Calculated properties

When the (11-1) surface of Ag4P2S7 in C2/c (ending in Ag over S) is calculated with DFT (r2SCAN), the outward relaxation of surface Ag atoms relative to the slab center is -0.70 Å. When the (010) surface of ZrSnF6 in P2/c (ending in Sn over 2 F) is calculated with r²SCAN+rVV10, the outward relaxation of surface Sn atoms relative to the slab center is -0.14 Å. When Sr₂VO₄Cl(100) surface in Pbcm, orthorhombic (outermost layer Cl, subsurface Sr) is calculated with DFT (r2SCAN), the outward relaxation of surface Cl atoms relative to the slab center is -0.21 Å. We ran DFT (r2SCAN) on Ho₂Au₂Sn(101) surface in P4₂/mnm, tetragonal (outermost layer Au, subsurface Ho) and found that its outward relaxation of surface Au atoms relative to the slab center is -0.27 Å. We ran DFT (r2SCAN) on Y₂ScN₃(101̄2) surface in P3̄m1, trigonal (outermost layer Y₂ScN₃, subsurface Y₂ScN₃) and found that its outward relaxation of surface Y atoms relative to the slab center is 0.01 Å and its outward relaxation of surface Sc atoms relative to the slab center is -0.21 Å. When BaCu₂GeS₄(101̄0) surface in P3₁21, trigonal (outermost layer S, subsurface S and BaCu) is calculated with DFT (r2SCAN), the outward relaxation of surface S atoms relative to the slab center is -0.72 Å. When La₂NiSb(101) surface in Pnma, orthorhombic (outermost layer Sb, subsurface La) is calculated with r²SCAN+rVV10, the outward relaxation of surface Sb atoms relative to the slab center is -0.15 Å. We ran DFT (r2SCAN) on tetragonal TiIr(101) surface (outermost layer TiIr, subsurface TiIr) and found that its outward relaxation of surface Ir atoms relative to the slab center is -0.19 Å and its outward relaxation of surface Ti atoms relative to the slab center is 0.07 Å. We ran DFT (r2SCAN) on monoclinic lanthanum oxyorthosilicate(101̄) surface (outermost layer O, subsurface 2 O and La) and found that its outward relaxation of surface O atoms relative to the slab center is -0.09 Å. We ran DFT (r2SCAN) on CoIr₃(111) surface in C2/m, monoclinic (outermost layer CoIr₃, subsurface CoIr₃) and found that its outward relaxation of surface Ir atoms relative to the slab center is -0.05 Å and its outward relaxation of surface Co atoms relative to the slab center is -0.08 Å. When Sc₄Ni₂IrCu(112̄0) surface in R3̄m, rhombohedral (outermost layer Sc₄Ni₂IrCu, subsurface Sc₄Ni₂IrCu) is calculated with DFT (r2SCAN), the outward relaxation of surface Sc atoms relative to the slab center is 0.05 Å, the outward relaxation of surface Ni atoms relative to the slab center is -0.29 Å, the outward relaxation of surface Ir atoms relative to the slab center is -0.19 Å and the outward relaxation of surface Cu atoms relative to the slab center is -0.19 Å. We ran DFT (r2SCAN) on the (011) facet of zirconium nitride fluoride (ZrNF) in P2₁/c, monoclinic (outermost layer F, subsurface ZrN₂) and found that its outward relaxation of surface F atoms relative to the slab center is -0.21 Å.